r2SCAN meta-GGA gives Ta4VGe3 (space group I4/mcm) a magnitude of the V spin magnetic moment with spin-orbit coupling of 0.75 μB.
r2SCAN meta-GGA predicts that hexagonal UMo13P9 (space group P-6m2) has a magnitude of the U spin magnetic moment with spin-orbit coupling of 1.74 μB and a total spin magnetization with SOC of 1.68 μB per formula unit.
r2SCAN+U predicts that cubic Fr2KPuBr6 (space group Fm-3m) has a magnitude of the Pu spin magnetic moment with spin-orbit coupling of 4.62 μB and a total spin magnetization with SOC of 4.85 μB per formula unit.
r2SCAN meta-GGA predicts that trigonal Sc2CoCuSn2 (space group P3m1) has a magnitude of the Co spin magnetic moment with spin-orbit coupling of 1.53 μB.
r2SCAN+U+rVV10 gives tetragonal Tl2MoCl6 (space group I4/mmm) a magnitude of the Mo spin magnetic moment with spin-orbit coupling of 1.42 μB.
r2SCAN+U predicts that Ba2FeWO6 (space group R-3m) has a magnitude of the Fe spin magnetic moment with spin-orbit coupling of 3.46 μB.
r2SCAN meta-GGA gives monoclinic PbCuF5 (space group C2/c) a magnitude of the Cu spin magnetic moment with spin-orbit coupling of 1.08 μB.
r2SCAN+rVV10 predicts that rhombohedral Tl3Bi3VS8 (space group R-3m) has a magnitude of the V spin magnetic moment with spin-orbit coupling of 1.47 μB and a total spin magnetization with SOC of 0.98 μB per formula unit.